compound	symmetry	case	method	remark	result
diamond cubic Si	No. 227	interstitial Ir, most stable geometry for each charge state	DFT-HSE06	the spin is unsure	relaxation volume (charge +1, Fermi level at the valence band top) 13.6 Å³; relaxation volume (charge +1, Fermi level at the conduction band bottom) 10.8 Å³; slope of the formation energy with tensile biaxial strain in the (001) plane (charge +1, Fermi level at the valence band top, minimum over orientations) -131 meV/%; slope of the formation energy with tensile biaxial strain in the (001) plane (charge +1, Fermi level at the valence band top, maximum over orientations) -51 meV/%; slope of the formation energy with tensile strain under uniaxial stress along [110] (charge +1, Fermi level at the valence band top, minimum over orientations) -90 meV/%; slope of the formation energy with tensile strain under uniaxial stress along [110] (charge +1, Fermi level at the valence band top, maximum over orientations) 9 meV/%
monoclinic ZrO2	P21/c	Pt on Zr's site, in its lowest form at each charge	DD-r²SCAN	not checked against measurements	relaxation volume (charge 0) -0.3 Å³; slope of the formation energy with tensile biaxial strain in the (001) plane (charge 0) 101 meV/%; slope of the formation energy with tensile strain under uniaxial stress along [100] (charge 0) -12 meV/%
Ti₂N	No. 136	interstitial C, alternative low-energy site, C kicks out a host N atom and occupies its site, coordinated by 6 Ti and 1 N, 0.13 Å from the nearest ideal N position, with host N displaced off-lattice	DFT-r2SCAN	rough, from a coarse k-mesh	relaxation volume 4.3 Å³
3C-SiC	-	vacancy–vacancy defect pair (V_{C}–V_{C}), most stable geometry for each charge state	DFT-r2SCAN	not checked against measurements	relaxation volume (charge +2, Fermi level at the valence band top) -1.8 Å³; relaxation volume (charge +2, Fermi level at the conduction band bottom) -2.7 Å³; slope of the formation energy with tensile biaxial strain in the (001) plane (charge +2, Fermi level at the valence band top, minimum over orientations) 5 meV/%; slope of the formation energy with tensile biaxial strain in the (001) plane (charge +2, Fermi level at the valence band top, maximum over orientations) 94 meV/%; slope of the formation energy with tensile strain under uniaxial stress along [110] (charge +2, Fermi level at the valence band top, minimum over orientations) -121 meV/%; slope of the formation energy with tensile strain under uniaxial stress along [110] (charge +2, Fermi level at the valence band top, maximum over orientations) 127 meV/%
B1 TiC	-	Cd-on-Ti substitution	DFT-r2SCAN	not checked against measurements	relaxation volume 7.0 Å³; slope of the formation energy with tensile biaxial strain in the (001) plane -174 meV/%; slope of the formation energy with tensile strain under uniaxial stress along [100] -70 meV/%
NiAl	No. 221	interstitial O, most favorable site neglecting zero-point motion, O coordination: 2 Al + 2 Ni	DFT-r2SCAN	rough, from a coarse k-mesh	relaxation volume 11.2 Å³
C	No. 227	Ga–vacancy defect pair (Ga_{C}–V_{C}), most stable configuration on the diffusion path	DFT-HSE06	depends on the cell's size; the same calculation in r2SCAN missed its lab check	relaxation volume (charge -2, Fermi level at the valence band top) 5.9 Å³; relaxation volume (charge -2, Fermi level at the conduction band bottom) 4.2 Å³
Ag	No. 225	substitutional P atom	DFT-r2SCAN	-	relaxation volume (216-site supercell) -1.1 Å³; distance from the defect atom to the nearest Ag atom 2.89 Å; Bader charge of the P defect atom -0.48 e
LuSi	No. 63	off-center Si on the Lu site	DFT-r2SCAN	-	relaxation volume (192-site supercell) -0.3 Å³; distance from the defect atom to the nearest Si atom 2.32 Å; displacement of the Si defect atom from the center of its site 0.82 Å; Bader charge of the Si defect atom -0.53 e
theta-Al₂O₃	-	F–vacancy defect pair (F_{O}–V_{Al}), most stable geometry for each charge state	DFT-HSE06	not checked against measurements	relaxation volume (charge -1, Fermi level at the valence band top) -3.1 Å³; relaxation volume (charge -1, Fermi level at the conduction band bottom) -10.4 Å³
monoclinic HfO₂	-	W-on-Hf substitution, most stable geometry for each charge state	DFT-r2SCAN	not checked against measurements	relaxation volume (charge +2, Fermi level at the valence band top) -5.7 Å³; relaxation volume (charge +2, Fermi level at the conduction band bottom) -3.9 Å³; slope of the formation energy with tensile biaxial strain in the (001) plane (charge +2, Fermi level at the valence band top) 139 meV/%; slope of the formation energy with tensile strain under uniaxial stress along [100] (charge +2, Fermi level at the valence band top) 104 meV/%
GaP	No. 216	Ga-site As at the (111) ISF, q = 0	r²SCAN (VASP)	-	relaxation volume (far from the fault) 8.9 Å³
B2 RuAl	Pm-3m	Re on Al's site	RPBE	not checked against measurements	relaxation volume 2.0 Å³; slope of the formation energy with tensile biaxial strain in the (001) plane -26 meV/%; slope of the formation energy with tensile strain under uniaxial stress along [100] -9 meV/%
ordered Hf₀.₅Zr₀.₅O₂	No. 7	C–vacancy defect pair (C_{O}–V_{O}), atomically ordered alloy, global-minimum geometry for each charge state q	DFT-HSE06	not checked against measurements	relaxation volume (charge -2, Fermi level at the valence band top) 5.8 Å³; relaxation volume (charge -2, Fermi level at the conduction band bottom) 2.3 Å³; slope of the formation energy with tensile biaxial strain in the (001) plane (charge -2, Fermi level at the valence band top) -134 meV/%; slope of the formation energy with tensile strain under uniaxial stress along [100] (charge -2, Fermi level at the valence band top) 11 meV/%
Ru₂Al₃	No. 139	Ti-on-Al substitution, aluminum site at Wyckoff position 4e	DFT-r2SCAN	-	relaxation volume (245-site supercell) 2.9 Å³; distance from the defect atom to the nearest Ru atom 2.51 Å; Bader charge of the Ti defect atom 1.37 e
rutile GeO₂	-	As-on-Ge substitution, most stable geometry for each charge state	DD-r²SCAN	not checked against measurements	relaxation volume (charge -1, Fermi level at the valence band top) 10.7 Å³; relaxation volume (charge -1, Fermi level at the conduction band bottom) 2.3 Å³; slope of the formation energy with tensile biaxial strain in the (001) plane (charge -1, Fermi level at the valence band top) -194 meV/%; slope of the formation energy with tensile strain under uniaxial stress along [100] (charge -1, Fermi level at the valence band top) -51 meV/%
alpha-MoSi2	I4/mmm	Ta on Mo's site	RPBE	not checked against measurements	relaxation volume 3.3 Å³; slope of the formation energy with tensile biaxial strain in the (001) plane -32 meV/%; slope of the formation energy with tensile strain under uniaxial stress along [100] -12 meV/%
NbSi2	P6222	off-center H on Si's site	DFT-r2SCAN	another form has nearly the same energy	relaxation volume (243-site supercell) -0.4 Å³; distance from the defect atom to the nearest Si atom 1.68 Å; displacement of the H defect atom from the center of its site 1.05 Å; Bader charge of the H defect atom -0.57 e
CuAl	No. 12	W-on-Cu substitution, Cu site, Wyckoff position 4i, nearest neighbor Al at 2.49 Å, β = 125°	DFT-r2SCAN	-	relaxation volume (240-site supercell) 10.0 Å³; distance from the defect atom to the nearest Al atom 2.56 Å; Bader charge of the W defect atom -3.26 e
zinc-blende Si₀.₅Ge₀.₅	-	interstitial Au, chemically ordered alloy, most stable configuration on the diffusion path	DFT-r2SCAN	a rival form or path lies close; not checked against measurements	relaxation volume (charge -1, Fermi level at the valence band top) 18.4 Å³; relaxation volume (charge -1, Fermi level at the conduction band bottom) 21.2 Å³
beta-Ga2O3	C2/m	Li on Ga's site next to N on O's site, in its lowest form at each charge	DFT-HSE06	not checked against measurements	relaxation volume (charge +2, Fermi level at the valence band top) 4.4 Å³; relaxation volume (charge +2, Fermi level at the conduction band bottom) 19.3 Å³
InGaZnO4	P2/m	Li on Zn's site next to Zn on Ga's site, with its cations ordered, in its lowest form at each charge	HSEsol	not checked against measurements	relaxation volume (charge 0) 5.5 Å³; slope of the formation energy with tensile biaxial strain in the (001) plane (charge 0) -84 meV/%; slope of the formation energy with tensile strain under uniaxial stress along [100] (charge 0) -64 meV/%
β-Si₃N₄	-	P-on-Si substitution, most stable geometry for each charge state	DD-r²SCAN	not checked against measurements	relaxation volume (charge +1, Fermi level at the valence band top) -3.1 Å³; relaxation volume (charge +1, Fermi level at the conduction band bottom) -0.8 Å³; slope of the formation energy with tensile biaxial strain in the (001) plane (charge +1, Fermi level at the valence band top) 63 meV/%; slope of the formation energy with tensile strain under uniaxial stress along [100] (charge +1, Fermi level at the valence band top, minimum over orientations) 7 meV/%; slope of the formation energy with tensile strain under uniaxial stress along [100] (charge +1, Fermi level at the valence band top, maximum over orientations) 25 meV/%
low quartz (SiO₂)	-	interstitial Ir, most stable geometry for each charge state	DFT-HSE06	not checked against measurements	relaxation volume (charge +1, Fermi level at the valence band top) 21.1 Å³; relaxation volume (charge +1, Fermi level at the conduction band bottom) 38.0 Å³